PET-OMat-S (machine-learned potential) gives Au4In [P-6m2, #187] (remark: doubtful: it relaxed to a cell whose proportions differ from the given one's by over 8%) a volume per atom of 19.4 Å^3/atom.
DFT (PBE) predicts that HoCoCd2Ga3 [P-4m2] (+1.5% biaxial strain in the (001) plane) has a total magnetic moment per atom of 0.52 μB per atom.
HSE06 hybrid DFT gives Mg3NiO4 [Pm-3m, #221] a calculated energy band gap of 5.05 eV.
r2SCAN meta-GGA gives TiSiC2 [Cm] (at 6 GPa) a calculated energy band gap of 1.21 eV.
PBEsol+U predicts that CrCuS2 [R-3m, #166] has a total magnetic moment per atom of 0.00 μB per atom.
revPBE predicts that LaRh3B [Pm-3m] has a density of states within about 0.2 eV of the Fermi energy of 0.779 states/eV per atom.
When Nb (Im-3m) is measured, the bulk modulus is 171.8 GPa (bcc, 298 K, derived from single-crystal elastic constants). DFT (PBEsol) predicts that body-centered cubic Nb has a B0 of 187 GPa.
MACE-MPA-0 (machine-learned potential) predicts that YScTa2O8 [P2] (remark: without LO-TO splitting) has a highest-frequency Γ mode without LO–TO splitting of 791 cm⁻¹.
DFT (PBE) predicts that N2OTi2 [Cmc21, #36] ([100], [001] shear strain component = +2.4%) has an average electron effective mass of 0.95 m0.
r2SCAN meta-GGA predicts that CoCsF3 [C2, #5] has a largest on-site spin moment of 2.770 Bohr magnetons.
PET-OMAD-S (machine-learned potential) gives HfTiC2 [Cm] a Voigt–Reuss–Hill shear modulus of 159.8 GPa, a polycrystalline Young's modulus (Hill) of 393.9 GPa, a polycrystalline Poisson's ratio ν (Hill average) of 0.233, a longitudinal wave velocity of the polycrystalline aggregate of 7.010 km s⁻¹, a polycrystalline transverse sound velocity of 4.137 km s⁻¹ and a Debye temperature from elastic wave velocities of 611.1 K.
r2SCAN meta-GGA predicts that MgO3Pb [R3c, #161] (at a pressure of 5 GPa) has an a of 5.346 Å, a cell parameter along the c axis of 14.11 Å, a ρ of 7.972 g/cc, an avg. NN distance rNN of 2.045 Å and a shortest Pb–X distance (X any atom) of 2.113 Å.
PET-OMat-S (machine-learned potential) gives HfSi4Ti3 [Pmmm, #47] (at a pressure of 7.5 GPa) a volume per atom of 14.6 Å^3/atom.
PBEsol+U predicts that O6SrTi3 [P4/mmm, #123] has a largest on-site spin moment of 1.742 Bohr magnetons.
DFT (PBEsol) predicts that ZrAgTeSe [R3m] (at 2 GPa) has a density of states within about 0.2 eV of the Fermi energy of 0.578 states/eV per atom and a mean Fermi speed of 4.098 10⁵ m/s.
DFT (PBEsol) gives MoN2Ti [P-3m1, #164] a volume per atom of 9.6 Å^3/atom.
PET-MAD-S 1.6 (machine-learned potential) gives MoW [R-3m, #166] a Voigt–Reuss–Hill shear modulus of 34.37 GPa, a polycrystalline Young's modulus (Hill) of 97.91 GPa, a ΔE relative to the CsCl-type structure of 474.9 meV/atom, a polycrystalline Poisson's ratio ν (Hill average) of 0.424, a longitudinal wave velocity of the polycrystalline aggregate of 4.282 km s⁻¹ and a polycrystalline transverse sound velocity of 1.552 km s⁻¹.
LAK predicts that a two-dimensional (2D) nanosheet of BN (remark: without LO-TO splitting) has a highest-frequency Γ mode without LO–TO splitting of 1372 cm⁻¹.
PET-OMAD-S (machine-learned potential) predicts that N8Nb4Ta3Zr [P3m1, #156] ((0001) plane strained biaxially by +1.5%) has a volume per atom of 10.8 Å^3/atom.
DFT (PBE) predicts that Fe7Ni [Im-3m] (+1.6% biaxial strain in the (111) plane) has a volume per atom of 12.0 Å^3/atom.
DFT (PBEsol) predicts that BaO6SrTi2 [Amm2, #38] ((001) plane strained biaxially by +1.2%) has a softest optical mode frequency at q = 0 (negative if unstable) of -148.0 cm⁻¹.
DFT (PBEsol) predicts that Sc2InN3 [C2/m] has a volume per atom of 11.6 Å^3/atom.
DFT (PBEsol) predicts that Al3AsPSb [Cm, #8] ((001) biaxial strain, ε∥ = +4.5%, ε⊥ = 0) (remark: without LO-TO splitting) has a highest-frequency Γ mode without LO–TO splitting of 369 cm⁻¹.
MACE-MPA-0 (machine-learned potential) gives C3GeSi4 [P-43m, #215] (uniaxial strain ∥ [111]: +1%) a volume per atom of 12.9 Å^3/atom.